First-principles data

At the LDA level, ordered Cs0.5Rb0.5LiSe (P4mm, #99) shows a calculated smallest direct gap of 2.543 eV.
At the PET-OMat-S+D3(BJ) (machine-learned potential) level, InKSe2 (I-4m2, #119) shows a formation energy of -0.89 eV per atom.
According to LDA, TaGe2 (P6222, #180) (under an applied pressure of 5 GPa) has a density of states within about 0.2 eV of the Fermi level of 0.364 states/eV per atom.
According to r²SCAN, Al5GaAg (P4/mmm, #123) (remark: doubtful) has a density of states within about 0.2 eV of the Fermi level of 0.366 states/eV per atom.
At the LDA level, BiMgCaCl (R-3m, #166) shows a volume of 26.6 Å³ per atom.
According to rVV10, AlPtLaSi2 (I4mm, #107) has a formation energy of -0.75 eV per atom.
According to HSEsol, Ca2AsI (R-3m) has a calculated band gap of 2.09 eV.
According to r²SCAN, NbFr2SeCl5 (I4mm, #107) (+3% strain along [001], no Poisson relaxation) has an energy relative to the unstrained cell of 1.243 meV/atom and a uniaxial stress, positive in tension of 0.399 GPa.
According to LDA, TiSi (P4/mmm, #123) has a volume of 13.7 Å³ per atom.
According to r²SCAN, ScKSeTe (R3m, #160) has a mean electronic relative permittivity of 6.626 and a long-wavelength refractive index (mean over directions) of 2.574.
At the LDA level, ordered Sn0.5Si0.5SSe (C2, #5) (remark: without LO-TO splitting) shows a highest zone-center phonon of 524 cm⁻¹.
According to evGW0@r²SCAN, AlBN2 (R3m) (+2.25% shear strain between [1-100] and [0001]) has a calculated smallest direct gap of 5.461 eV.